Calculated properties

Li2ScTlS2Se2 in P1, -2.25% uniaxial strain along [010] by HSE06 (remark: without LO-TO splitting) => ω_max(Γ) 354 1/cm
Y2FeZnC in P4/mmm, +1.2% strain applied along the [110] axis by HSE12s (remark: without LO-TO splitting) => ω_max(Γ) 700 1/cm